## (111) cubic titanium(II) hydride surface, 12.8 Å slab
DFT-r2SCAN results
density of states within about 0.2 eV of the Fermi energy: 0.641 states/eV per atom

## Cu3Si (tricopper silicide) in I4/mmm, #139, (100)-oriented surface, 3.6 Å slab
DFT-PBE results
density of states within about 0.2 eV of the Fermi energy: 0.376 states/eV per atom

## CSi3 in R3m, (11-20) surface, 9.9 Å film
MS2 results
density of states within about 0.2 eV of the Fermi energy: 0.224 states/eV per atom

## (001) Co5 Ni1 surface in P2/m, #10, 6.0 Å slab
DFT (LDA) results
density of states within about 0.2 eV of the Fermi energy: 1.446 states/eV per atom
degree of spin polarisation around EF: -78.48 %
highest spin magnetic moment among all atomic sites: 1.696 μ_B

## (11-20) Al2 Si2 Sr1 surface in P-3m1, #164, 6.3 Å slab
WC results
density of states within about 0.2 eV of the Fermi energy: 0.264 states/eV per atom

## Al2Ru in Fm-3m, (110) surface, 6.1 Å film
DFT-PBEsol results
density of states within about 0.2 eV of the Fermi energy: 0.448 states/eV per atom

## Al6 La1 Y1 in P-6m2, #187
DFT-PBE results
density of states within about 0.2 eV of the Fermi energy: 0.333 states/eV per atom

## (100) Te8 W1 Zr1 surface in P422, #89, 19.4 Å slab
DFT-PBEsol results
density of states within about 0.2 eV of the Fermi energy: 0.522 states/eV per atom

## TiSi (titanium monosilicide), (001)-cut slab, ≈10 Å thick, Si → Cu substitution at the outermost Si sites
DFT (LDA) results
density of states within about 0.2 eV of the Fermi energy: 0.965 states/eV per atom
degree of spin polarisation around EF: 4.39 %
highest spin magnetic moment among all atomic sites: 0.088 μ_B

## (0001) Hf3 Sc1 surface in P63/mmc, #194, 10.1 Å slab
DFT-PBE results
density of states within about 0.2 eV of the Fermi energy: 1.334 states/eV per atom

## Cr1 Fe1 Te2 in P-3m1, #164
DFT-PBE results
density of states within about 0.2 eV of the Fermi energy: 0.491 states/eV per atom
⟨vF⟩: 3.768 10⁵ m/s
degree of spin polarisation around EF: 67.29 %
highest spin magnetic moment among all atomic sites: 3.057 μ_B

## ordered TiSi1.5Ge0.5 in C2, #5
DFT-PBE results
density of states within about 0.2 eV of the Fermi energy: 0.377 states/eV per atom

## Co1 Fe2 Ni1 in P4/mmm, #123
DFT-PBEsol results
remark: doubtful: the cell's symmetry or starting geometry may have kept it from a lower structure
density of states within about 0.2 eV of the Fermi energy: 1.184 states/eV per atom
degree of spin polarisation around EF: -75.88 %
highest spin magnetic moment among all atomic sites: 2.663 μ_B

## (100) C1 N1 Nb1 Ta1 surface in Imm2, #44, 6.0 Å slab
DFT-PBE results
density of states within about 0.2 eV of the Fermi energy: 0.624 states/eV per atom

## Ag in Fm-3m, (111) surface, 4.8 Å film
DFT-PBEsol results
remark: doubtful
density of states within about 0.2 eV of the Fermi energy: 0.304 states/eV per atom

## (010) ordered Ga0.5Al0.5Sb surface in Cm, #8, 11.2 Å slab
DFT-r2SCAN results
density of states within about 0.2 eV of the Fermi energy: 0.266 states/eV per atom

## (010) C1 Hf2 N1 surface in Pmmn, #59, 6.9 Å slab
DFT-PBE results
density of states within about 0.2 eV of the Fermi energy: 0.234 states/eV per atom

## (100) orthorhombic copper germanium selenide surface, 8.1 Å slab
DFT-r2SCAN results
remark: doubtful
density of states within about 0.2 eV of the Fermi energy: 0.123 states/eV per atom

## NiGe (nickel monogermanide) in R-3m, #166, (11-20)-oriented surface, 9.8 Å slab
DFT-PBEsol results
density of states within about 0.2 eV of the Fermi energy: 0.584 states/eV per atom

## (010) Hf1 O4 W1 surface in Cmmm, #65, 13.9 Å slab
DFT-r2SCAN results
density of states within about 0.2 eV of the Fermi energy: 0.587 states/eV per atom

## Ag1 Au3 In1 in P3m1, #156
DFT-PBE results
density of states within about 0.2 eV of the Fermi energy: 0.331 states/eV per atom
elastic tensor component C11: 90.23 GPa
elastic tensor component C12: 101.7 GPa
elastic tensor component C13: 73.19 GPa
elastic tensor component C33: 112.7 GPa
elastic tensor component C44: 7.96 GPa

## Co3 W1 in Pm-3m, #221
DFT-PBE results
density of states within about 0.2 eV of the Fermi energy: 0.692 states/eV per atom
⟨vF⟩: 2.369 10⁵ m/s
degree of spin polarisation around EF: -15.28 %
highest spin magnetic moment among all atomic sites: 0.311 μ_B

## (11-20) Fe1 Ni1 surface in P-6m2, #187, 3.7 Å slab
DFT-PBEsol results
density of states within about 0.2 eV of the Fermi energy: 1.290 states/eV per atom
degree of spin polarisation around EF: -77.36 %
highest spin magnetic moment among all atomic sites: 2.945 μ_B

## (010) ordered W0.5Mo0.5 surface in Imma, #74, 4.4 Å slab
DFT-r2SCAN results
density of states within about 0.2 eV of the Fermi energy: 0.977 states/eV per atom

## (111) Ag3 V1 surface in Pm-3m, #221, 9.5 Å slab
LDA (VWN) results
density of states within about 0.2 eV of the Fermi energy: 1.015 states/eV per atom
degree of spin polarisation around EF: 60.64 %
highest spin magnetic moment among all atomic sites: 2.771 μ_B

## Ag1 Cu1 Sn1, (001)-cut slab, ≈13 Å thick, Sn → Au substitution at the outermost Sn sites
PBEsol+D3(BJ) results
density of states within about 0.2 eV of the Fermi energy: 0.397 states/eV per atom

## (001) Cu3 Ni2 surface in C2/m, #12, 12.0 Å slab
DFT-PBE results
remark: doubtful
density of states within about 0.2 eV of the Fermi energy: 0.940 states/eV per atom

## (010) Al4 Cu5 Ir1 surface in C2/m, #12, 6.0 Å slab
DFT-PBEsol results
density of states within about 0.2 eV of the Fermi energy: 0.435 states/eV per atom

## (10-11) Ir1 Pd1 surface in R-3m, #166, 4.7 Å slab
DFT-PBEsol results
density of states within about 0.2 eV of the Fermi energy: 1.418 states/eV per atom

## Pd in Fm-3m, (111) surface, 11.2 Å film
DFT-PBE results
density of states within about 0.2 eV of the Fermi energy: 2.188 states/eV per atom

## (100) Mo1 Ti1 surface in Cmmm, #65, 6.3 Å slab
DFT-r2SCAN results
density of states within about 0.2 eV of the Fermi energy: 1.396 states/eV per atom

## Cu3 Ni1 in Pm-3m, #221
WC results
density of states within about 0.2 eV of the Fermi energy: 0.524 states/eV per atom